Computed values

Within HSE06 hybrid DFT, Mg-site Au (Au_Mg) in magnesium oxide (MgO) (charge state -1) is found to have an on-site force constant of Au (in any direction) of 6.7 eV/Å². Within GGA-PBEsol, Si-site Au (Au_Si) in 4H-silicon carbide (4H polytype, neutral defect on the hexagonal Si site with 3 unpaired electrons) (remark: from a small supercell, whose images affect the defect strongly) is found to have an on-site force constant of Au (softest direction) of 13.0 eV/Å², an on-site force constant of Au (intermediate direction) of 13.1 eV/Å² and an on-site force constant of Au (stiffest direction) of 13.1 eV/Å². Al-site Au (Au_Al) in aluminum nitride (AlN) (net charge: +1, number of unpaired electrons: 3) was studied in HSE06 hybrid DFT (remark: from a small supercell, whose images affect the defect strongly), where its on-site force constant of Au (softest direction) equals 10.1 eV/Å², its on-site force constant of Au (intermediate direction) equals 10.1 eV/Å² and its on-site force constant of Au (stiffest direction) equals 10.2 eV/Å². Au at an interstitial site (Au_i) in silicon (Si) (charge state +1) was studied in GGA-PBEsol (remark: from a small supercell, whose images affect the defect strongly; rough, as an atom is too loosely held to be harmonic), where its on-site force constant of Au (softest direction) equals 0.8 eV/Å², its on-site force constant of Au (intermediate direction) equals 11.5 eV/Å² and its on-site force constant of Au (stiffest direction) equals 11.5 eV/Å².